According to transition-state theory on r2SCAN+rVV10, the reaction Si-H + HF → Si-F + H2 of one molecule with one Si-H bond in hydrogenated amorphous silicon-carbon alloy (a-SiC:H) with 42 at.% H (model composition Si40C44H60) (one 1.49 Å bond chosen for a low-energy saddle point, first shell of the attacked Si: H at 1.49 Å and C at 1.86, 1.90 and 1.92 Å, first shell of the leaving H: 1 Si) (remark: not checked against measurements; the glass is a bond-switching model; may be several orders of magnitude too high; no tunnelling or back reaction) has a common logarithm of the rate constant in s⁻¹ at T = 25 °C, given a molecule neighboring the bond of -6.6 and a log10(r/s⁻¹) for the per-bond rate r at 25 °C and an equilibrium gas pressure of 1 bar of -6.8.
At the r2SCAN meta-GGA level, gold replacing rhodium at the intrinsic stacking fault on the (111) plane in Rh (Fm-3m) shows a Bader charge of Au at the site nearest the fault plane of -0.27 e, a shortest interatomic distance from Au at the site adjacent to the fault plane (closest site) of 2.728 Å, a QTAIM charge of Au at a site remote from the fault of -0.27 e, an Au nearest-neighbour distance far from the fault plane of 2.728 Å and a defect relaxation volume away from the fault, in the bulk-like region of 3.6 Å^3.
According to DFT-LDA, wurtzite-type ZnO with beryllium substituted on 25% of the cation sites (single-domain (0001) epitaxial film, +3% biaxial strain, alloy modeled by one Zn36Be12O48 SQS) (remark: the same calculation in r2SCAN+rVV10 missed its lab check) has a d33,eff of a clamped film along the film normal of 8.04 pm/V.
According to ωB97M-V//ωB97X-D3(BJ), gaseous SnCl2(OEt)⁺ (cation of: dichloro(ethoxo)tin) (remark: the ion is at best metastable) has a ground state multiplicity M of 1.